Calculated properties

Compound & Symmetry & Case & experiment & Theory & Remark & Computed band-gap energy [eV] \\
\hline
Ag$_{3}$Pt$_{4}$Zn & I4/mmm & - & - & HSE12s & - & 0.0 \\
Zn2Ge2P3Sb & C2 & -3.6% uniaxial strain along [010], other dimensions held & - & HSE06 hybrid DFT & - & 1.4 \\
In3GaAl2As6 & P-4m2 & on the lattice of In3GaAl2Sb6 & - & PBE0+SOC & doubtful: the k-mesh, or the interpolation on it, may be too coarse & 0.6 \\
VHfS4 & P-6m2 & - & - & r2SCAN+D3(BJ) & - & 0.0 \\
titanium(II) selenide & P4/mmm & - & - & HSE06 hybrid DFT & - & 0.0 \\
AlIr$_{2}$VY & I$\bar{4}$m2 & - & - & HSEsol & - & 0.0 \\
Ag$_{2}$S$_{5}$Sr$_{2}$Th & C2/m & - & - & r2SCAN meta-GGA & - & 1.5 \\
Al$_{4}$SrY & F$\bar{4}$3m & +0.5% biaxial strain in the (110) plane & - & HSE06 hybrid DFT & - & 0.0 \\
Ru7Rh & P-6m2 & - & - & DFT (PBEsol) & - & 0.0 \\
C$_{2}$K$_{2}$Pt & P$\bar{3}$m1 & - & - & rMS-RPBEl & - & 0.9 \\
AlAuSSe & P2 & - & - & HSE06 hybrid DFT & - & 1.4 \\
NbSiTi & I4/mmm & on the lattice of HfTiSi & - & HSE06 hybrid DFT & - & 0.0 \\
AgCuSn$_{4}$ & P4/mmm & - & - & HSE06 hybrid DFT & - & 0.0 \\
rock-salt InSe & Fm-3m & +2.25% biaxial strain in the (001) plane, other dimensions held & unstrained InSe (rhombohedral, R3m): band gap = 1.32 eV (indirect) & TPSS & - & 0.0 \\
AsGa$_{2}$N & R3m & - & - & SCAN & - & 0.0 \\
C40 vanadium disilicide & - & - & band gap = 0 eV (a metal, no gap) & r2SCAN+SOC & - & 0.0 \\
ZnAlPS & R3m & - & - & CAM-B3LYP & - & 5.9 \\
AlBiInP & Pmc2$_{1}$ & - & - & MS1 & - & 0.0 \\
MnFe7N2 & I4/mmm & - & - & PBEsol+DMFT & - & 0.0 \\
F$_{6}$MoZn & R$\bar{3}$ & - & - & evGW0@r2SCAN & - & 4.1 \\
Cs$_{2}$F$_{4}$Sr & I4/mmm & - & - & HISS+SOC & - & 8.6 \\
HgSb$_{2}$ & I4$_{1}$22 & - & - & HSE06 hybrid DFT & - & 0.0 \\
Zn2Ge & Fm-3m & - & - & DFT-LDA & - & 0.0 \\
Ge$_{4}$Pt$_{4}$S$_{3}$Te & R3 & - & - & HSE06 hybrid DFT & - & 1.0 \\
Al$_{2}$Au$_{2}$SSe$_{3}$ & C2 & - & - & r2SCAN meta-GGA & - & 2.3 \\
B3 beryllium selenide & - & - & band gap = 4.2 eV & DSH & - & 4.0 \\
CsTe$_{2}$Y & R3m & - & - & TASK & - & 2.6 \\
AlB$_{2}$N$_{3}$ & Imm2 & at 2 GPa & - & HSE06 hybrid DFT & - & 4.5 \\
As$_{3}$La$_{6}$P & Cm & +0.5% uniaxial strain along [100] & - & BEEF-vdW & - & 0.0 \\
Be$_{2}$Cd$_{3}$S$_{3}$Se$_{2}$ & R3m & - & - & AM05 & - & 0.7 \\
MgSc$_{2}$Zn & P4mm & - & - & vdW-DF2 & - & 0.0 \\
AgAsLa & P$\bar{6}$m2 & - & - & HSE06 hybrid DFT & - & 0.0 \\